DFT results

At the r2SCAN+rVV10 level, Cs2HfO3 (space group Pnma) shows an elastic shear modulus of 10 GPa and a modulus of elasticity of 27 GPa.

According to r2SCANh, Ni2Zn14Si17P31 (space group P2) has a ΔEf of -0.37 eV per atom.

According to an optimally tuned hybrid with spin-orbit coupling, LiSiSe2 (space group P-1) has a computed Eg of 3.32 eV.

According to DFT-r2SCAN, the (010) facet of beta-silicon triboride (remark: may be polar) has a surface energy per unit area of 2.12 J m⁻².